Calculated properties

Task: estimate the vdW-DF3-opt1 result for Y substituting for Sc (next to 1 Fe, 6 Sc and 7 Zn) in Sc6FeZn5 (C2/m) (1 in 12).
Answer: density of states within about 0.4 eV of the Fermi level 0.708 states/eV per atom

Task: estimate the PBEsol result for V(Se)^{0} (site 2 of 3) in La3PSe2 (C2/m) (supercell of 36 atoms).
Answer: density of states within about 0.4 eV of the Fermi level 0.519 states/eV per atom

Task: estimate the PBEsol result for Ti(Sc) (8-fold site) in Sc3Zn2In (P4/mmm) (1-in-12 replacement).
Answer: density of states within about 0.4 eV of the Fermi level 0.761 states/eV per atom and largest spin moment on one atom 0.117 μB

Q: What does r²SCAN give for Ba6PdAu2Ag (R3)?
A: The density of states within about 0.4 eV of the Fermi level is 0.665 states/eV per atom.

Q: What does optB88-vdW give for La4Rh (I4_1/amd)?
A: The density of states within about 0.4 eV of the Fermi level is 1.323 states/eV per atom.

Q: What does r2SCAN+SOC give for Y3Sc3P2As3Sb (Cm)?
A: The density of states within about 0.4 eV of the Fermi level is 0.115 states/eV per atom.

Q: What does r²SCAN give for Pd4Au2Ag (P1)?
A: The density of states within about 0.4 eV of the Fermi level is 0.983 states/eV per atom.

Q: What does r2SCAN+D3(BJ) give for Sc3GaCN (P-3m1)?
A: The density of states within about 0.4 eV of the Fermi level is 0.536 states/eV per atom.

Task: estimate the BEEF-vdW result for LaRhGa4SiGe (P4mm).
Answer: density of states within about 0.4 eV of the Fermi level 0.369 states/eV per atom and energy of mixing from LaRhGa4Si2 and LaRhGa4Ge2 in the P4/mmm structure 1.509 meV/atom

Task: estimate the HISS result for Ta2NbWC3 (R3m).
Answer: density of states within about 0.4 eV of the Fermi level 0.288 states/eV per atom

Q: What does optB88-vdW give for La2IrRh3Ga4 (C222)?
A: The density of states within about 0.4 eV of the Fermi level is 0.509 states/eV per atom.

Task: estimate the r2SCAN+SOC result for V(Ru)^{0} in Zr5RuSb3 (P6_3/mcm) (supercell of 36 atoms).
Answer: density of states within about 0.4 eV of the Fermi level 0.668 states/eV per atom

Task: estimate the rVV10 result for Re(Al) in Ta2AlC MAX phase (P6_3/mmc) (1-in-8 replacement).
Answer: density of states within about 0.4 eV of the Fermi level 0.387 states/eV per atom

Q: What does TM give for Hf13Re2Te10 (I4) (dopants on mutually distant sites)?
A: The density of states within about 0.4 eV of the Fermi level is 0.444 states/eV per atom.

Task: estimate the HISS result for Sc4Rh7Ge6 (Im-3m).
Answer: density of states within about 0.4 eV of the Fermi level 0.306 states/eV per atom

Q: What does GAM give for CrNi7 (P4/mmm)?
A: The density of states within about 0.4 eV of the Fermi level is 1.698 states/eV per atom, the spin polarisation near the Fermi level is -8.30 % and the largest spin moment on one atom is 1.857 μB.

Q: What does r²SCAN give for O(N) (next to 2 Ti and 4 Zr) in ordered Zr0.75Ti0.25N (C2/m) (dopant: O, 25%)?
A: The density of states within about 0.4 eV of the Fermi level is 0.383 states/eV per atom.

Task: estimate the PBEsol result for Sc4AsSe4 (I4/m).
Answer: density of states within about 0.4 eV of the Fermi level 0.300 states/eV per atom, shear modulus (Hill average) 46.12 GPa, Young's modulus (Hill average) 112.9 GPa, elastic constant C11 146.2 GPa, elastic constant C12 24.14 GPa and elastic constant C13 25.05 GPa

Task: estimate the PBEsol result for LaCu6In6 (C2/m).
Answer: density of states within about 0.4 eV of the Fermi level 0.275 states/eV per atom

Task: estimate the HSEsol result for V(Ge)^{0} in ordered W0.75Mo0.25Ge0.5Si1.5 (C2/m) (supercell of 36 atoms).
Answer: density of states within about 0.4 eV of the Fermi level 0.251 states/eV per atom

Q: What does r2SCAN+rVV10 give for Mo(Ru) in Sc3Ru2Co (C2/m) (1-in-8 replacement)?
A: The density of states within about 0.4 eV of the Fermi level is 0.640 states/eV per atom.

Q: What does r2SCAN+rVV10 give for Fe(Al) (site 2 of 5) in RuPtNi3Al5 (P4mm) (1-in-20 replacement)?
A: The density of states within about 0.4 eV of the Fermi level is 0.408 states/eV per atom, the spin polarisation near the Fermi level is -14.98 %, the net spin moment of the cell is 5.507 μB and the largest spin moment on one atom is 3.154 μB.

Q: What does r²SCAN give for V(Al)^{0} (site 3 of 6) in RuCu3Al6 (P3m1) (supercell of 30 atoms)?
A: The density of states within about 0.4 eV of the Fermi level is 0.282 states/eV per atom.

Task: estimate the LDA result for Ge(Si) (5-fold site) in ThOsSi3 (I4mm) (dopant: Ge, 16.7%).
Answer: density of states within about 0.4 eV of the Fermi level 0.387 states/eV per atom